* (0 1 0) Cs₄RhO₄ surface (C2/m, No. 12), 9.9 Å thick film: r2SCAN meta-GGA mean distance to the closest neighbouring atom 2.318 Å, geometric slab thickness excluding atomic radii 9.126 Å, shortest nearest-neighbor distance 1.866 Å